Calculated properties

When an F atom (bonded to Si of the surface) of reacted WF6 (split into CH3F5W (with CH3 from the slab, with no bond to the surface) and F (on Si)) on CH3-terminated α-cristobalite SiO2(101) (4.9 Si-CH3/nm²) (adsorption density 0.61 nm⁻²) is calculated with PBEsol ΔSCF on r²SCAN+rVV10 geometries (remark: its lab check passed, but had no case like this; other products may be lower), the fluorine 1s ionisation energy referred to the adsorbate-free surface's vacuum level after calibration against a single measured line is 691.60 eV.

We ran HSE06 (relaxed in HSE06) on V_O in low-density a-InGaZnO4 (5.24 g/cm³) (remark: a learned potential made the glass; not checked against measurements; the RPA puts such levels lower in energy) and found that its σ of ε(+2/0) over sites is 0.34 eV, its standard deviation over sites of the transition level ε(+2/0), including any exothermic hop at each charge is 0.20 eV and its site-to-site spread (SD) of the +2/0 CTL, both charge states held at one site is 0.34 eV.

We ran a mean-field microkinetic model on rev-vdW-DF2 (worse than guessing on published processes) on thermal ALD of ruthenium on Ru(0001) with [RuCl2(CO)3]2 as the precursor, followed by NH3 and then H2 (doses: 10 Pa for 2 s then 100 Pa for 10 s then 100 Pa for 10 s, with 5 s purges) (remark: this model missed its lab check; the model has no sink for the precursor's carbon, so any that stays limits growth) and found that its minimum ALD-window substrate temperature (50–400 °C scanned) is 125 °C.

We ran ωB97M(2) with measured sublimation enthalpies on the reaction Mo((CH3)3CN)2(N(CH3)2)2(g) + NH3(g) → Mo(s) + 5 CH3NCH2(g) + 2 CH4(g) (remark: the same calculation in ωB97M-V missed its lab check) and found that its ΔH_rxn(298 K) is 4.34 eV.